{"compound": "wurtzite BeO", "system": "F–H complex (F_O–H_i), charge -2, atom: Be with 1 H at 1.40 Å, 3 O at 1.71 to 1.93 Å, 1 F at 1.75 Å and 2 Be at 2.07 to 2.20 Å, 1.4 Å from the defect", "method": "r2SCAN ΔSCF", "remark": "such values missed their lab check, which had only other elements", "core-level Be 1s binding-energy shift (relative to the perfect crystal) [eV]": -2.06}
{"compound": "wurtzite GaN", "space_group": "P63mc", "system": "In on Ga's site next to interstitial Be, charge +2, atom: Be with 3 N at 1.63 to 1.67 Å and 5 Ga at 2.24 to 2.57 Å, part of the defect", "method": "r2SCAN ΔSCF", "remark": "such values missed their lab check, which had only other elements", "core-level Be 1s binding-energy shift (relative to Be on Ga's site at charge -1) [eV]": 2.57}
{"compound": "4H-SiC", "space_group": "P6_3mc, hexagonal", "system": "Be–F complex (BeSi–FC), 4H polytype, charge -1, on the C site with 4 Si at 1.89 Å and the Si site with 4 C at 1.89 to 1.90 Å, atom: Be with 3 C at 1.81 to 1.86 Å and 1 F at 1.93 Å, part of the defect", "method": "HSE06 ΔSCF on r2SCAN geometries", "remark": "such values missed their lab check, which had only other elements", "core-level Be 1s binding-energy shift (relative to Be on Si's site at charge -2) [eV]": 1.33}
{"compound": "CuAu-I ordered In0.5Ga0.5As", "system": "Be–H complex (Be_Ga–H_i), In and Ga in alternate (001) planes (the real alloy is mostly random), charge 0, atom: Be with 3 As at 2.22 to 2.25 Å, part of the defect", "method": "HSE06 ΔSCF on r2SCAN geometries", "remark": "such values missed their lab check, which had only other elements; one k-point can split like atoms by about 0.3 eV", "core-level Be 1s binding-energy shift (relative to Be on Ga's site at charge -1) [eV]": 0.64}